compound, symmetry, functional, modulus of rigidity [GPa], elastic modulus [GPa]
Sb2P2TeO8(PO4)2(P2O7), R-3, r2SCAN+rVV10, 49, 112